Simulation summary

compound, case, functional, remark, impurity-induced excess boundary resistance (resistance × area) [fΩ m²], resistance-area product [fΩ m²], mean electron reflection probability [%], Landauer conductance per unit area [×10¹⁵ S/m²]
"P dopant at a symmetric tilt grain boundary in bcc Mo (Σ17, boundary plane (530), rotation axis [001])", "interstitial, 1.15 solute atoms per nm²", r2SCAN + Landauer transport, this method missed its lab check on pure metals' clean boundaries; may not be converged, -0.017, 0.843, 50.2, 0.5955
B segregated to the (21-31) twin boundary in hexagonal close-packed Ru, "interstitial, 1.07 solute atoms per nm²", r2SCAN + Landauer transport, this method missed its lab check on pure metals' clean boundaries; may not be converged, -0.015, 0.752, 53.3, 0.7088
N at the Σ11 (113) symmetric tilt boundary about [1-10] in fcc Cu, "interstitial, 1.18 solute atoms per nm²", r2SCAN + Landauer transport, this method missed its lab check on pure metals' clean boundaries; may not be converged, 0.155, 0.221, 20.0, 0.9073
Ta segregated at the fcc Ir Σ5 (210)[001] symmetric tilt GB, "substituting for Ir, 6.05 solute atoms per nm²", PBEsol + Landauer transport, the same calculation in r2SCAN missed its lab check on pure metals' clean boundaries; may not be converged, 0.622, 1.07, 68.8, 0.6436
P at the Σ11 (113) symmetric tilt boundary about [1-10] in fcc Rh, "interstitial, 1.19 solute atoms per nm²", r2SCAN + Landauer transport, this method missed its lab check on pure metals' clean boundaries; may not be converged, 0.035, 0.229, 35.1, 1.533